Computed values

YRhAl₁₁ (C2/m, monoclinic) / DFT-r2SCAN / absorption of a small sphere in water (400 to 700 nm) 8.8 μm²/μm³ / absorption of a small sphere in water (700 to 1350 nm) 2.2 μm²/μm³
MgZr₂Al₂ (P4/mbm, tetragonal) / DFT-r2SCAN / mean Bader charge (Mg) 1.42 e / mean Bader charge (Zr) 0.91 e
Sr₂NiCuGa₂ (Ibam, orthorhombic) / DFT-r2SCAN / colour CIELAB (L*) 78 / colour CIELAB (a*) 0.00 / colour CIELAB (b*) 5 / colour CIELAB (C*) 5
ErOsB₂ (Pnma, orthorhombic) / DFT-r2SCAN / nearest neighbours (B–B) 1.77 Å / nearest neighbours (Os–B) 2.23 Å / nearest neighbours (Er–B) 2.58 Å
Tl₂Y₂Te₃S (P3m1, trigonal) / r2SCAN+rVV10 / electron mass (in the ab plane) 0.44 m_e / electron mass (along c) 6.5 m_e
BaAuZn₁₁ (C2/m, monoclinic) / DFT-r2SCAN / plasma frequency 5.18 eV / rms Fermi velocity 7.36 ×10⁵ m/s / resistivity times mean free path 14.7 ×10⁻¹⁶ Ω m² / lowest plasma frequency 4.08 eV / highest plasma frequency 6.30 eV / resistivity times mean free path along best axis 11.0 ×10⁻¹⁶ Ω m²
Ca4RhPd (C2/c) / DFT-r2SCAN (remark: metallic, and in good metals electrons carry most of the heat) / bulk over shear modulus 2.34 / longitudinal sound speed 3.91 km/s / transverse sound speed 2.04 km/s / mean sound speed 2.28 km/s / Debye temperature 225 K / minimum lattice thermal conductivity 0.49 W/(m K)
Mg₅Ag₄In₄ (I4/m, tetragonal) / DFT-r2SCAN / permittivity at 633 nm (ε1) -30 / permittivity at 633 nm (ε2) 19
TlLaO (P4/nmm, tetragonal) / DFT-r2SCAN / mean Bader charge (Tl) -0.56 e / mean Bader charge (La) 1.93 e / mean Bader charge (O) -1.37 e
K₂ZnPb (Cmcm, orthorhombic) / DFT-HSE06 / calculated least direct gap 0.80 eV / calculated band gap with spin-orbit coupling 0.58 eV / calculated least direct gap with spin-orbit coupling 0.90 eV
YSc2Ru2 (P4/mbm) / DFT-r2SCAN / calculated band gap 0.0 eV
C₁₀H₆Cl₂N₂S₂ (P1̄, triclinic) / r2SCAN+rVV10 / mean electron mass 1.10 electron masses
Co₂(CO₃)Cl₂ (P2₁/m, monoclinic) / r2SCAN+U+rVV10 / nearest neighbours (C–O) 1.29 Å / nearest neighbours (Co–O) 2.05 Å / nearest neighbours (Co–Cl) 2.17 Å
Rb₂U₂S₅ (Cmce, orthorhombic) / r2SCAN+rVV10 / nearest neighbours (U–S) 2.70 Å / nearest neighbours (Rb–S) 3.29 Å
KNa₂P (Pmmn, orthorhombic) / r2SCAN+rVV10 / volume 27 Å³ per atom
V2MnFe (Fm-3m) / r2SCAN+SOC / spin magnetisation 0.22 T
LaTi(PO₄)₂ (C2, monoclinic) / r2SCAN+U / field gradient Vzz (La) -16.2 ×10²¹ V/m² / field gradient's asymmetry (La) 0.13 / quadrupole coupling size (La) 80.5 MHz / highest NQR line (La) 17.2 MHz / field gradient Vzz (Ti) -3.90 ×10²¹ V/m² / field gradient's asymmetry (Ti) 0.90
NbRhPdAu (I4̄m2, tetragonal) / DFT-r2SCAN / field gradient Vzz (Pd) 1.96 ×10²¹ V/m² / field gradient's asymmetry (Pd) 0.00 / quadrupole coupling size (Pd) 31.3 MHz / highest NQR line (Pd) 9.40 MHz
Cs₂PuO₂Cl₄ (C2/m, monoclinic) / r2SCAN+U / mean Bader charge (Cs) 0.89 e / mean Bader charge (Pu) 2.61 e / mean Bader charge (O) -0.78 e / mean Bader charge (Cl) -0.71 e
Cu₂GaTeS₂ (Cc, monoclinic) / DFT-r2SCAN / resistivity times mean free path along worst axis 31.3 ×10⁻¹⁶ Ω m²
CsAcW₂O₇ (P4/mmm, tetragonal) / r2SCAN+U / mean Bader basin volume (Cs) 34.7 Å³ / mean Bader basin volume (Ac) 19.0 Å³ / mean Bader basin volume (W) 10.3 Å³ / mean Bader basin volume (O) 14.1 Å³
Al₂O₃ (P2₁/c, monoclinic) / DFT-r2SCAN / mean Bader basin volume (Al) 3.5 Å³ / mean Bader basin volume (O) 15.2 Å³
GaAmO₃ (P6₃/mmc, hexagonal) / DFT-r2SCAN / sizes of spin moments (with spin-orbit coupling, Am) 5.21 μB
Hf₂Zn₃ (Cmcm, orthorhombic) / DFT-r2SCAN / energy of formation -0.2 eV per atom
Cs₂Cu₂ThSe₄ (C2/m, monoclinic) / r2SCAN+rVV10 / calculated least direct gap 1.02 eV / calculated band gap with spin-orbit coupling 1.01 eV
RbLuO₂ (P6₃/mmc, hexagonal) / DFT-r2SCAN / electron mass (in the ab plane) 0.55 m_e / electron mass (along c) 0.66 m_e
CaLaIr₂Zn (Imm2, orthorhombic) / DFT-r2SCAN / reflectance (450 nm) 43 % / reflectance (550 nm) 48 % / reflectance (633 nm) 51 % / reflectance (650 nm) 51 %
Li4Th3Sn4 (Immm) / DFT-r2SCAN / nearest neighbours (Li–Li) 2.68 Å / nearest neighbours (Li–Sn) 2.75 Å / nearest neighbours (Th–Sn) 3.20 Å / nearest neighbours (Li–Th) 3.35 Å
CeZn2Ga2 (I4/mmm) / DFT-r2SCAN / interband ε2 (0.5 eV) 36 / interband ε2 (0.75 eV) 46 / interband ε2 (1 eV) 38 / interband ε2 (1.25 eV) 28 / interband ε2 (1.5 eV) 26 / interband ε2 (2 eV) 25
TmHg (Pm-3m) / DFT-r2SCAN / reflectance (450 nm) 54 % / reflectance (550 nm) 50 % / reflectance (633 nm) 50 % / reflectance (650 nm) 50 %
La₄PtTe₂S (P2/m, monoclinic) / r2SCAN+rVV10 / bulk modulus 65 GPa
Ba₃SrAg (Cm, monoclinic) / DFT-r2SCAN / resistivity times mean free path along worst axis 86.7 ×10⁻¹⁶ Ω m² / spin polarisation of current 12 %